Simulation summary

## gas-phase silylation reaction MoO2I2 + SiH2Cl2 → MoO2(SiHCl2)I + HI
ωB97X-D3(BJ) results
remark: a species has a lower, rearranged form
new Mo–Si bond length in the first product: 2.53 Å
Mayer bond order of the new Mo-Si bond in the first product: 0.88
Hirshfeld charge of Mo in the first product: 0.70 e